DFT results

1. monoclinic C<sub>14</sub>H<sub>8</sub>N<sub>2</sub> (P2<sub>1</sub>), at 1.5 GPa: DFT-LDA (remark: doubtful: this method may have relaxed the cell to another structure than the given one) computed smallest direct gap 2.480 eV
2. triclinic C<sub>4</sub>H<sub>6</sub>N<sub>2</sub>O<sub>4</sub> (P-1), at 1 GPa: optB86b-vdW computed smallest direct gap 3.028 eV
3. triclinic C<sub>16</sub>H<sub>4</sub>Cl<sub>4</sub>N<sub>4</sub> (P-1), at 1.5 GPa: HSE06+D3 computed smallest direct gap 2.342 eV
4. theta-Al<sub>2</sub>O<sub>3</sub> (C2/m): mBEEF computed smallest direct gap 6.122 eV; vs measured: Al2O3 (hR10, R-3c): band gap = 8.7 eV (ceramic, >99% purity)